First-principles data

[HSE06] melt-quenched amorphous O-Ti (33.3 at.% Ti, balance O), Ni(Ti), mean across sites (remark: this method missed its lab check; a learned potential made the glass; only 2 of 6 sites gave a value): vertical (Franck–Condon) -1 → 0 transition level above the VBM = 0.14 eV, vertical trap depth below the conduction band edge for q = -1 → 0 = 4.11 eV